Calculated properties

Formula; Space group; Case; Functional; Remark; Result
cubic ruthenium aluminide (RuAl); Pm-3m, no. 221; Cr diffusion via vacancies, substitutional on the Al site, paired with V_Al; optB86b-vdW on r²SCAN geometries; "not checked against measurements; activation energies built on it missed their lab check"; "migration barrier in all three dimensions 3.36 eV; energy of the highest solute–vacancy exchange transition state above the lowest-energy solute–vacancy pair 3.36 eV"
hexagonal rhenium (Re); P6_3/mmc, no. 194; Pt diffusion via vacancies, substitutional on the Re site, paired with V_Re; optB86b-vdW on r²SCAN geometries; not checked against measurements; "migration barrier in all three dimensions 2.15 eV; energy of the highest solute–vacancy exchange transition state above the lowest-energy solute–vacancy pair 2.15 eV; impurity–vacancy binding energy (positive if attractive) 0.12 eV"
tetragonal titanium trialuminide (TiAl3); I4/mmm, no. 139; Sb diffusion via vacancies, substitutional on the Al site, paired with V_Al; optB86b-vdW on r²SCAN geometries; "not checked against measurements; an upper bound; activation energies built on it missed their lab check"; "migration energy in the (001) plane 0.86 eV; upper bound on the migration barrier for three-dimensional diffusion 1.59 eV; energy of the highest solute–vacancy exchange transition state above the lowest-energy solute–vacancy pair 0.75 eV"
hexagonal tantalum nitride (TaN); P-6m2, no. 187; Fe diffusion via vacancies, substitutional on the Ta site, paired with V_Ta; DFT (r2SCAN); "not checked against measurements; activation energies built on it missed their lab check"; "migration energy in the (001) plane 3.10 eV; upper bound on the migration barrier for three-dimensional diffusion 4.40 eV; energy of the highest solute–vacancy exchange transition state above the lowest-energy solute–vacancy pair 1.85 eV"